Simulation summary

## InFe7CN [F-43m]
DFT-r2SCAN results
bulk modulus K: 183 GPa

## IrPTe [Pmn21]
DFT-PBEsol results
lowest optical phonon frequency at Γ (imaginary shown as negative): 100.5 cm-1
orientationally averaged electronic relative permittivity ε_r,∞: 18.49
long-wavelength index of refraction (isotropic average): 4.300

## BiZnCu, Se_Bi defect in a sheet, on 1 of 8 sublattice sites
DFT-r2SCAN results
remark: doubtful
workfunction: 4.02 eV

## In2Ga3N3As2 [Cm], (010) surface, 7.2 Å film
DFT-PBEsol results
surface energy: 0.66 J m-2

## B20 NiSi [P213], Nb substituting for Si, 1 in 16
DFT-HSE06 results
density of states within about 0.4 eV of the Fermi energy: 0.271 states/eV per atom

## Ni2CoMo2Si4 [P-3m1]
SevenNet-l3i5 (machine-learned potential) results
lowest optical phonon frequency at Γ (imaginary shown as negative): 57.12 cm-1

## CrInO2 [R-3m], (11-20) facet, d_slab = 7.5 Å
DFT-HSE06 results
remark: doubtful: it includes the strain energy of another functional's geometry
surface energy: 1.66 J m-2

## Mg3Pt4Zn [Fmmm]
BLYP results
density of states within about 0.4 eV of the Fermi energy: 0.212 states/eV per atom

## Nb2Sn3 [Cmce], (001) surface, 10.6 Å film
DFT-PBEsol results
workfunction: 4.29 eV

## AgSn2Bi [P21/m], In substituting for Sn, 1 in 12
PET-OMat-S (machine-learned potential) results
substitutional energy: -0.04 eV

## SrGeOSe2 [P212121]
DFT-HSE06 results
unit-cell edge length a: 4.770 angstrom
unit-cell edge length b: 8.378 angstrom
unit cell dimension c: 12.73 angstrom
ρ: 4.363 g/cc
mean nearest-neighbor separation: 2.141 angstrom
closest atom–atom distance: 1.796 angstrom
experiment: density 4.6 g/cm³ (orthorhombic, X-ray diffraction)

## Ag4Zr, (110) thin film, thickness ≈ 14 Å, indexed as {210} in the underlying cubic cell, Zn substituted for the outermost Ag
DFT-HSE06 results
density of states within about 0.2 eV of the Fermi energy: 0.223 states/eV per atom

## β-Ti3Au [Pm-3n], Ni substituting for Au, 25% Ni
DFT-r2SCAN results
unit-cell edge length a: 5.045 angstrom
mean dopant–neighbour distance over the 12 closest atoms: 2.776 angstrom
ΔV_atom/V_atom: -2.303 %

## CdGePAs [Cc]
N12 results
calculated band gap: 0.27 eV

## LaPt3B [Pm], neutral B-on-Pt antisite (12-fold site), 30-atom cell
r2SCAN+SOC results
density of states within about 0.4 eV of the Fermi energy: 0.290 states/eV per atom

## Li4TeO5 [P-1], N_O defect (site 5 of 5), on 1 of 20 sublattice sites
DFT-HSE06 results
calculated largest gap near E_F: 2.886 eV
calculated gap between the highest occupied and lowest unoccupied levels: 2.886 eV
net spin magnetic moment per cell: 1 μB
maximum site-projected spin moment: 0.694 μB